First-principles data

compound	space group	case	method	work function φ [eV]
Sn2TiSe6	R-3	2D form, 1 monolayer	PBE+D3(BJ)	5.87
TaNbAsP	Imm2	(010) surface, 6.9 Å film	DFT-PBE	4.72